Simulation summary

| Crystal | Space group | Case | Functional | Remark | Result |
|---|---|---|---|---|---|
| loss of one H atom from adsorbed BH3 to the Mo(110) surface, leaving BH2* and H*, at a chlorine precoverage of 8.9 atoms per nm² | - | surface cell area 1.12 nm² | rev-vdW-DF2 | this method missed its lab check on clean surfaces' barriers | ETS(covered) − ETS(clean), both relative to the gas phase 1.68 eV |
| amorphous sp²-BN | - | one He atom, passing through a ring of 7 B and 7 N at one periodic cell's bottleneck, centred 2.01 Å from the nearest atom of the undisturbed structure, closest contact 2.16 Å between He of the gas and N of the glass | r2SCAN+rVV10 | the glass is a bond-switching model | hop length d over the migration barrier 7.5 angstrom; greatest start-to-end displacement of an atom of the glass matrix in the activated hop 0.1 angstrom; Em of that single hop from its higher-energy site (coarser settings) 0.56 eV; single-hop migration barrier from the deeper site (coarser settings) 1.12 eV |
| monoclinic HfO2 | P21/c | Mg on Hf's site, in its lowest form at each charge | DD-r2SCAN | not checked against measurements | relaxation volume in charge state 0 0.5 Å3; slope of the defect formation energy versus biaxial strain in the (001) plane (tensile positive) for charge state 0 24 meV/%; dE_f/dε (uniaxial stress ∥ [100], tensile ε > 0, q = 0) -40 meV/% |
| a-SiO2 (4.1 OH/nm²) | - | reaction O-H* + Hf(NMe2)4 → O-Hf(NMe2)3* + HNMe2 (Hf(NMe2)4 = tetrakis(dimethylamido)hafnium) at a full inhibitor layer of trimethoxy(propyl)silane (bound by Si(nPr)(OMe)3 + H* → SiC5H13O2* + CH4O; 2.8 per nm²), 1.45 nm² supercell | r2SCAN+rVV10 | not checked against measurements; from a constrained structure, not a true saddle; one patch of a glass that a learned potential made; the slab has a lower form | transition-state energy referenced to the reactants at infinite separation 1.49 eV; ΔE‡ (from the adsorbed state) 2.17 eV |
| Ru(10-15)-adsorbed SiHN(C(CH3)(NCH3))(CH3) | - | - | RPBE//rev-vdW-DF2 | the same calculation in rev-vdW-DF2 missed its lab check; some starts fell apart, so it may be short-lived | E_f (vs. CH4(g), NH3(g), SiH4(g), H2(g)) 2.92 eV |
| clean (111) surface of copper | - | bis(ethylcyclopentadienyl)ruthenium adsorbed on a full inhibitor layer of hexafluoroacetylacetone (enol) (bound by Hhfac → C5HO2F6* + ½ H2; 2.7 per nm²), surface cell area 1.48 nm², p = 10 Pa | transition-state theory on optB88-vdW//r2SCAN+rVV10 | not checked against measurements; the inhibitors move aside, over an unknown barrier; with estimated vibrations | common logarithm of the fraction of sites occupied by the intact molecule at equilibrium at 250 °C, disregarding reactions -7.7 |
| the gas-phase dissociative electron attachment e⁻ + WClBr → WCl + Br⁻ | - | - | ωB97M-V//ωB97X-D3(BJ) | not checked against measurements; a ground state's spin is unsure | 0 K thermochemical threshold energy 0.62 eV |
| TaN | P-6m2 | WC-type phase, under pure shear stress on (11-22) along [-1-123] | PBEsol | the same calculation in r2SCAN missed its lab check | ideal shear strength (first maximum of the true stress) 73.3 GPa |
| amorphous In-Ga-Zn oxide (In:Ga:Zn = 1:3:2) | - | O atom (bonded to 1 In, 1 Ga and 1 Zn at 1.84 to 2.16 Å), defect-free, quenched sample 2 | r2SCAN with semicore states | such values missed their lab check; a learned potential made the glass | ¹⁷O QCC (C_Q) 5.29 MHz |
| ZrO2, tetragonal, S.G. P42/nmc, 6.25% of cation sites occupied by Ti | - | εxx = εyy = +2% referred to the polar phase's (111) plane, this phase's own lowest-energy orientation, one SQS realization, Zr30Ti2O64 | LDA | the same calculation in r2SCAN+rVV10 missed its lab check | ΔE relative to the polar Pca2_1 film -1.1 meV per formula unit |
| amorphous indium gallium zinc oxide with an atomic ratio of In:Ga:Zn = 1:1:2 | - | O atom (bonded to 2 In and 2 Zn at 1.95 to 2.14 Å), quenched sample no. 5, free of defects | HSE06 on r2SCAN geometries | such values missed their lab check; a learned potential made the glass | ¹⁷O QCC (C_Q) -3.61 MHz |
| W(110) under 3% of biaxial tension | - | - | r2SCAN+rVV10 | - | work function Φ 4.85 eV |